WV3Ta2 (space group R-3m) (+1% biaxial strain in the (11-20) plane) was studied in PBEsol, where its E_strained − E_unstrained equals 3.009 meV atom⁻¹ and its mean biaxial stress (tension positive) equals 3.284 GPa.
Within PET-OMat-S (machine-learned potential), CrZrSi4C6 (space group Pmm2) (-3% uniaxial strain along [001]) is found to have an E_strained − E_unstrained of 6.873 meV atom⁻¹ and a longitudinal stress in uniaxial tension (+) or compression (−) of -6.240 GPa.
B2 RuGa (space group Pm-3m) (-1.5% biaxial strain in the (001) plane) was studied in PET-OMAD-S (machine-learned potential), where its E_strained − E_unstrained equals 5.312 meV atom⁻¹ and its mean biaxial stress (tension positive) equals -4.335 GPa.
Within r2SCAN, Cu3N (space group Pm-3m) (+0.8% biaxial strain in the (110) plane) is found to have an E_strained − E_unstrained of 0.924 meV atom⁻¹ and a mean biaxial stress (tension positive) of 1.353 GPa.
CrCo2Ge (space group P4/mmm) (+1.6% biaxial strain in the (110) plane, other dimensions held) was studied in PET-OMat-S (machine-learned potential), where its E_strained − E_unstrained equals 7.016 meV atom⁻¹ and its mean biaxial stress (tension positive) equals 5.538 GPa.
Within PBEsol, ReCaF6 (space group R-3) (-2.4% uniaxial strain along [0001]) (remark: doubtful: the cell may not be fully relaxed) is found to have an E_strained − E_unstrained of 0.251 meV atom⁻¹ and a longitudinal stress in uniaxial tension (+) or compression (−) of -0.413 GPa.
ordered CuGa0.5Al0.5O2 (space group P-3m1) (-0.8% biaxial strain in the (0001) plane) was studied in LDA, where its E_strained − E_unstrained equals 1.376 meV atom⁻¹ and its mean biaxial stress (tension positive) equals -2.750 GPa.
ordered Sc0.375Ga0.125Al0.5N (space group Cm) (+1% biaxial strain in the (010) plane) was studied in r2SCAN, where its E_strained − E_unstrained equals 2.222 meV atom⁻¹ and its mean biaxial stress (tension positive) equals 3.130 GPa.
Within MEAM (force field), FeCo8 (space group I4/mmm) (+1.6% uniaxial strain along [100]) is found to have an E_strained − E_unstrained of 2.000 meV atom⁻¹ and a longitudinal stress in uniaxial tension (+) or compression (−) of 3.521 GPa.
Within PET-MAD-S 1.6 (machine-learned potential), SrCaY4O8 (space group F-43m) (-2.4% biaxial strain in the (001) plane, other dimensions held) is found to have an E_strained − E_unstrained of 15.10 meV atom⁻¹ and a mean biaxial stress (tension positive) of -6.413 GPa.
Ga6As3P2Sb (space group Cm) (+3% uniaxial strain along [001]) was studied in GFN1-xTB (tight binding), where its E_strained − E_unstrained equals 6.067 meV atom⁻¹ and its longitudinal stress in uniaxial tension (+) or compression (−) equals 2.419 GPa.
In2AlSe3 (space group P1) (+1.2% uniaxial strain along [010]) was studied in r²SCAN+D3(BJ), where its E_strained − E_unstrained equals 0.836 meV atom⁻¹ and its longitudinal stress in uniaxial tension (+) or compression (−) equals 0.812 GPa.
Ag2SiTe3 (space group Imm2) (+0.75% uniaxial strain along [100]) was studied in SCAN+rVV10, where its E_strained − E_unstrained equals 0.184 meV atom⁻¹ and its longitudinal stress in uniaxial tension (+) or compression (−) equals 0.283 GPa.
CuFeNiCo (space group Pmm2) (-1.5% biaxial strain in the (001) plane) was studied in EAM (force field), where its E_strained − E_unstrained equals 3.876 meV atom⁻¹ and its mean biaxial stress (tension positive) equals -3.680 GPa.
Sb2Te3 (space group R-3c) (+2% uniaxial strain along [1-100]) was studied in r²SCANh, where its E_strained − E_unstrained equals -5.566 meV atom⁻¹ and its longitudinal stress in uniaxial tension (+) or compression (−) equals -0.165 GPa.
In5Cu (space group P4/mmm) (-4.5% biaxial strain in the (100) plane) was studied in PET-MAD-S 1.6 (machine-learned potential), where its E_strained − E_unstrained equals 10.40 meV atom⁻¹ and its mean biaxial stress (tension positive) equals -1.642 GPa.
Within PET-OMat-S (machine-learned potential), Al2La4O (space group I4/mmm) (+1.2% shear strain between [110] and [001]) is found to have an E_strained − E_unstrained of 0.181 meV atom⁻¹ and a stress in shear of 0.147 GPa.
C22H18N4O6S2 (space group P21/c) (+0.5% uniaxial strain along [100]) was studied in MACE-MPA-0+D3(BJ) (machine-learned potential), where its E_strained − E_unstrained equals 0.037 meV atom⁻¹ and its longitudinal stress in uniaxial tension (+) or compression (−) equals 0.213 GPa.
Within PET-MAD-S 1.6 (machine-learned potential), Sn3SeTe2 (space group I4/mmm) (+1.5% uniaxial strain along [001], other dimensions held) is found to have an E_strained − E_unstrained of 2.153 meV atom⁻¹ and a longitudinal stress in uniaxial tension (+) or compression (−) of 1.445 GPa.
Within rev-vdW-DF2, CdPb2Br6 (space group P-31m) (-1% uniaxial strain along [11-20]) is found to have an E_strained − E_unstrained of 0.300 meV atom⁻¹ and a longitudinal stress in uniaxial tension (+) or compression (−) of -0.242 GPa.
ordered Cd0.875Hg0.125S0.875Se0.125 (space group R3m) (+2% uniaxial strain along [0001], other dimensions held) was studied in Stillinger-Weber (force field), where its E_strained − E_unstrained equals 3.622 meV atom⁻¹ and its longitudinal stress in uniaxial tension (+) or compression (−) equals 2.285 GPa.
Within PBEsol+D3(BJ), ordered GaTe0.5S0.5 (space group R3m) (-1% uniaxial strain along [1-100]) is found to have an E_strained − E_unstrained of 0.656 meV atom⁻¹ and a longitudinal stress in uniaxial tension (+) or compression (−) of -0.792 GPa.
Pd6FeMg (space group P4/mmm) (+2% biaxial strain in the (001) plane, other dimensions held) was studied in PBEsol, where its E_strained − E_unstrained equals 12.12 meV atom⁻¹ and its mean biaxial stress (tension positive) equals 6.443 GPa.
CoLa2SiGe (space group Cm) (-0.8% uniaxial strain along [100]) was studied in PET-OMat-S (machine-learned potential), where its E_strained − E_unstrained equals 0.382 meV atom⁻¹ and its longitudinal stress in uniaxial tension (+) or compression (−) equals -0.667 GPa.
Sr4Zn (space group I4/mmm) (+2.4% biaxial strain in the (100) plane) was studied in PET-OMAD-S (machine-learned potential), where its E_strained − E_unstrained equals 5.462 meV atom⁻¹ and its mean biaxial stress (tension positive) equals 0.840 GPa.
CoAuNa2O4 (space group Pm) (+2% biaxial strain in the (100) plane, other dimensions held) was studied in CHGNet 0.3.0 (machine-learned potential), where its E_strained − E_unstrained equals 2.174 meV atom⁻¹ and its mean biaxial stress (tension positive) equals 1.144 GPa.
ordered Cd0.2Zn0.8Se0.6Te0.4 (space group Cm) (+1.6% biaxial strain in the (001) plane, other dimensions held) was studied in SevenNet-0 (machine-learned potential), where its E_strained − E_unstrained equals 4.316 meV atom⁻¹ and its mean biaxial stress (tension positive) equals 1.544 GPa.
Al8PtCoMo2 (space group R3) (-4.5% biaxial strain in the (10-10) plane) was studied in PET-OMat-S (machine-learned potential), where its E_strained − E_unstrained equals 53.87 meV atom⁻¹ and its mean biaxial stress (tension positive) equals -11.73 GPa.
Al2PdIr2MnTi2 (space group P-4m2) (+2.4% biaxial strain in the (001) plane) was studied in MACE-MPA-0 (machine-learned potential), where its E_strained − E_unstrained equals 4.266 meV atom⁻¹ and its mean biaxial stress (tension positive) equals 2.010 GPa.
FeIr3 (space group Pm-3m) (+2.25% uniaxial strain along [110]) was studied in PET-OMat-S (machine-learned potential), where its E_strained − E_unstrained equals 8.018 meV atom⁻¹ and its longitudinal stress in uniaxial tension (+) or compression (−) equals 7.954 GPa.
Within SevenNet-0 (machine-learned potential), Pt3Ta (space group Pm-3m) (+2% biaxial strain in the (110) plane, other dimensions held) is found to have an E_strained − E_unstrained of 21.48 meV atom⁻¹ and a mean biaxial stress (tension positive) of 10.30 GPa.
C4H5NO4Se (space group P-1) (+2.4% uniaxial strain along [010]) was studied in HSE06+D3(BJ) (remark: doubtful: a label or description may not fit the structure that was computed), where its E_strained − E_unstrained equals 0.035 meV atom⁻¹ and its longitudinal stress in uniaxial tension (+) or compression (−) equals 0.121 GPa.